Calculated properties

Within r2SCAN+rVV10, a surface Ti atom (bonded to 8 Si, and to Cl of the adsorbate; 0.1 Å above the adsorbate-free surface's top heavy atom; one of 3 alike) beside reacted InCl3 (split into In (on Si) and 3 × Cl (on Ti)) on clean C54-TiSi2(001) slab (adsorbed at a surface density of 0.64 × 10¹⁴ per cm²) (remark: the thin slab distorts; the surface is metastable, as it has a lower form; other products may be lower) is found to have a smallest bonded Ti–Si distance of 2.63 Å, a maximum bond distance r_max(Ti–Si) of 2.90 Å and a Ti–Cl bond length to the adsorbate of 2.33 Å.